Calculated properties

crystal  space group  theory  result
tetragonal Ca₂BeN₂  I4/mmm  r²SCAN  average partial charge on calcium by Bader partitioning 1.47 e; average partial charge on beryllium by Bader partitioning 1.62 e; average partial charge on nitrogen by Bader partitioning -2.27 e
triclinic CrVMoO₇  P1̄  r2SCAN+U  C45 -4.1 GPa; C46 5.1 GPa; C56 0.3 GPa
monoclinic NpNb₂O₈  C2/m  r²SCAN  Np spin moment magnitude (with SOC) 0.77 μB
monoclinic ZnHSe  C2/m  r2SCAN+rVV10  shortest H–H bond length 0.75 Å; minimum Zn–Se interatomic distance 2.44 Å
cubic AgZn₄In  F4̄3m  r²SCAN  C11 98.7 GPa; C12 67.5 GPa; C44 14.2 GPa
NaSrAmWO6  Cm  r²SCAN  300 K effective density of valence-band states N_V 4.1e+20 cm^-3; E(VB) − E(VB−1) in the spin channel of the valence-band maximum 0.00 eV; energy separation between the spin-up and spin-down valence-band maxima 1.57 eV
tetragonal Cr₃P  I4̄  r²SCAN  C16 18.8 GPa
Nd2(C2O4)3·6H2O  P-1  r2SCAN+rVV10  modulus of rigidity 14.0 GPa; modulus of elasticity 36.9 GPa; Poisson ratio (ν) 0.32; D_calc 2.88 g/cm³; bulk modulus 28.0 GPa; universal elastic anisotropy index 5.1
monoclinic RbPbMnBr₅  C2/c  r2SCAN+U+rVV10  principal component of the electric field gradient at the manganese site -1.63 ×10²¹ V/m²; EFG asymmetry parameter η at the Mn site 0.77; absolute value of eQV_zz/h at the manganese nucleus 13.0 MHz; Mn NQR frequency ν_NQR (highest line) 3.57 MHz
monoclinic TlIn₂UBr₈  P2/m  r2SCAN+rVV10  net magnetic moment μ 0.2 μB/atom
monoclinic Sc₂Fe₂In  C2/m  r²SCAN  reflectance (λ = 450 nm) 47 %; reflectance (λ = 550 nm) 51 %; reflectance (λ = 633 nm) 52 %; reflectance (λ = 650 nm) 53 %
triclinic C₆H₂₂N₄OS₃Sn  P1̄  r2SCAN+rVV10  formation energy relative to the convex hull 76 meV/atom; crystal binding energy relative to isolated atoms 3.88 eV atom⁻¹; D_calc 1.80 g/cm³; formation energy with SOC -0.300 eV atom⁻¹